Calculated properties

Task: estimate the DFT (PBEsol) result for SnPbGeSi (space group P-4m2) (4 + 4 superlattice).
Answer: crystal density 6.106 g/cm^3, mean nearest-neighbour distance 2.649 Å, cell length a 4.340 Å, lattice parameter c 24.63 Å, avg. distance from Sn to its 4 NNs 2.635 Å and avg. distance from Pb to its 4 NNs 2.687 Å

Task: estimate the DFT (PBEsol) result for CoGe2NiPd2Si2 (space group Pm, monoclinic) (1:1 superlattice).
Answer: crystal density 8.021 g/cm^3, mean nearest-neighbour distance 2.356 Å, cell length a 5.435 Å, b-axis lattice constant 3.393 Å, lattice parameter c 5.971 Å and lattice parameter β (conventional cell) 90.19 deg

Task: estimate the PBE+D3(BJ) result for HfS2SeTeZr (space group P3m1, trigonal) (2:2 superlattice).
Answer: crystal density 6.248 g/cm^3, mean nearest-neighbour distance 2.623 Å and cell length a 3.698 Å

Task: estimate the DFT-LDA result for AlAs2GaIn2P2 (space group Pmm2, orthorhombic) (3:3 superlattice).
Answer: crystal density 4.762 g/cm^3, mean nearest-neighbour distance 2.440 Å, cell length a 4.042 Å, b-axis lattice constant 8.101 Å, lattice parameter c 17.19 Å and avg. distance from As to its 4 NNs 2.511 Å

Q: What does DFT (PBEsol) give for Al3AsPSb (space group Pmm2, orthorhombic) (2:2 superlattice)?
A: The crystal density is 3.574 g/cm^3, the mean nearest-neighbour distance is 2.437 Å, the cell length a is 4.084 Å, the b-axis lattice constant is 12.23 Å, the lattice parameter c is 11.48 Å and the avg. distance from As to its 4 NNs is 2.481 Å.

Task: estimate the DFT (PBE) result for zirconium molybdenum nitride (ZrMoN2) (space group P-6m2, hexagonal).
Answer: crystal density 6.912 g/cm^3, mean nearest-neighbour distance 2.110 Å, cell length a 3.655 Å, lattice parameter c 4.468 Å and avg. distance from Mo to its 5 NNs 2.160 Å

Q: What does DFT (PBE) give for gold tin antimonide (AuSn2Sb2) (space group Aea2, orthorhombic) (1:1 superlattice)?
A: The crystal density is 8.410 g/cm^3, the mean nearest-neighbour distance is 2.943 Å, the cell length a is 6.673 Å, the b-axis lattice constant is 6.624 Å, the lattice parameter c is 12.11 Å and the avg. distance from Sn to its 4 NNs is 3.031 Å.

Task: estimate the DFT (PBEsol) result for RuRhCoNi intermetallic (space group Pc, monoclinic) (2:2 superlattice).
Answer: crystal density 11.03 g/cm^3, mean nearest-neighbour distance 2.480 Å, cell length a 8.144 Å, b-axis lattice constant 5.239 Å, lattice parameter c 4.540 Å and lattice parameter β (conventional cell) 90.01 deg